Compound & System & Method & Remark & Transition level above valence band of orthorhombic Hf0.5Zr0.5O2 (+2/+1) [eV] & Transition level above valence band of orthorhombic Hf0.5Zr0.5O2 (+1/0) [eV] \\
\hline
V_O with NH added near the interface of o-Hf$_{0.5}$Zr$_{0.5}$O$_2$(100) on a-Al$_2$O$_3$ & 0.7 Å into the amorphous Al2O3 from interface 1 & HISS & one site in one model; the same calculation in HSE06 missed its lab check & 2.42 & 2.62 \\